Calculated properties

optB88-vdW//rev-vdW-DF2 gives NbF5 (C2/m) (remark: not checked against measurements; has imaginary modes) a harmonic formation enthalpy at 298 K relative to solid Nb and gaseous F2 at 1 bar of -3.240 eV atom⁻¹.